Simulation summary

When Ga<sub>2</sub>La<sub>8</sub>Si [C2/m] is calculated with DFT-r2SCAN, the colour CIELAB (L*) is 83, the colour CIELAB (a*) is -1, the colour CIELAB (b*) is 1 and the colour CIELAB (C*) is 1.
When NbTi<sub>8</sub> [I4/mmm] is calculated with DFT-r2SCAN, the colour CIELAB (L*) is 77, the colour CIELAB (a*) is 2, the colour CIELAB (b*) is 1 and the colour CIELAB (C*) is 3.